* low cristobalite (silica), -1% [001] uniaxial strain: non-SCC DFTB (tight binding) lowest zone-center optical phonon frequency (negative if imaginary) 42.14 cm-1
* tetragonal Se₃MoO₁₂ [P4mm]: PET-MAD-S 1.6 (machine-learned potential) lowest zone-center optical phonon frequency (negative if imaginary) -276.6 cm-1
* hexagonal ordered Si₀.₅Ge₀.₅ [P6₃/mmc]: DFT-r2SCAN lowest zone-center optical phonon frequency (negative if imaginary) 105.3 cm-1
* 2H-silicon carbide, (0001)-plane biaxial strain: +1.5%, cell clamped out of plane: DFT-r2SCAN lowest zone-center optical phonon frequency (negative if imaginary) 270.9 cm-1
* trigonal ordered In₀.₅Ga₀.₅N [P3m1], +1.5% [1-100] uniaxial strain: DFT (LDA) lowest zone-center optical phonon frequency (negative if imaginary) 102.0 cm-1
* Ga2TeSe [R3m], -2.4% biaxial strain in the (0001) plane: PET-OMAD-S+D3(BJ) (machine-learned potential) lowest zone-center optical phonon frequency (negative if imaginary) 40.61 cm-1
* MgGeN2 [R3m]: DFT-PBEsol lowest zone-center optical phonon frequency (negative if imaginary) 150.9 cm-1
* cubic FeMgCaH₆ [F-43m], under biaxial strain of +0.75% in the (110) plane: SevenNet-0 (machine-learned potential) lowest zone-center optical phonon frequency (negative if imaginary) -301.5 cm-1
* rhombohedral Ti₂AlCuO₆ [R3]: MACE-MPA-0 (machine-learned potential) lowest zone-center optical phonon frequency (negative if imaginary) 76.46 cm-1
* tetragonal LaH₂F [P4/mmm]: PET-MAD-S 1.6 (machine-learned potential) lowest zone-center optical phonon frequency (negative if imaginary) 70.65 cm-1
* CsKMoF6 [F-43m]: PET-OMat-S (machine-learned potential) lowest zone-center optical phonon frequency (negative if imaginary) -47.89 cm-1
* rhombohedral CuAuLi₄Sb₂ [R3m], under biaxial strain of +3% in the (0001) plane: PET-OMat-S (machine-learned potential) lowest zone-center optical phonon frequency (negative if imaginary) 30.19 cm-1
* AlB2-type YB2 [P6/mmm]: DFT-r2SCAN lowest zone-center optical phonon frequency (negative if imaginary) 351.8 cm-1
* tetragonal InMn₂CuTe₄ [I-42m]: MACE-MPA-0 (machine-learned potential) lowest zone-center optical phonon frequency (negative if imaginary) 51.05 cm-1
* trigonal ordered Mg₀.₅Zn₀.₅O [P3m1], (10-10)-plane biaxial strain: -3%, cell clamped out of plane: DFT-r2SCAN lowest zone-center optical phonon frequency (negative if imaginary) 89.39 cm-1, average high-frequency dielectric constant 3.659, long-wavelength refractive index n_∞ averaged over polarisation directions 1.913
* monoclinic platinum diphosphide [C2/c]: PET-OMat-S (machine-learned potential) lowest zone-center optical phonon frequency (negative if imaginary) 106.0 cm-1
* 2H-copper indium oxide, (0001)-plane biaxial strain: +3.6%, cell clamped out of plane: DFT-PBE lowest zone-center optical phonon frequency (negative if imaginary) 42.03 cm-1
* tetragonal ordered In₀.₂₅Ga₀.₂₅Al₀.₅N [P-42m], pressure: 7.5 GPa: DFT-PBE lowest zone-center optical phonon frequency (negative if imaginary) 151.1 cm-1
* InGaPSb [P3m1]: DFT-PBEsol lowest zone-center optical phonon frequency (negative if imaginary) 41.72 cm-1
* trigonal calcium digermanide [P-3m1]: DFT-PBE lowest zone-center optical phonon frequency (negative if imaginary) 141.6 cm-1
* Al2PSb [P3m1], -1.5% uniaxial strain along [11-20]: DFT-r2SCAN lowest zone-center optical phonon frequency (negative if imaginary) 75.29 cm-1
* CdHg2Zn2Te5 [Imm2], +1.5% uniaxial strain along [100]: Stillinger-Weber (force field) lowest zone-center optical phonon frequency (negative if imaginary) 33.10 cm-1
* tetragonal Bi₄Sb [I4/mmm]: PBE+D3 lowest zone-center optical phonon frequency (negative if imaginary) 38.85 cm-1
* orthorhombic Ge₅C₇ [Pmm2]: PET-OMAD-S (machine-learned potential) lowest zone-center optical phonon frequency (negative if imaginary) 69.90 cm-1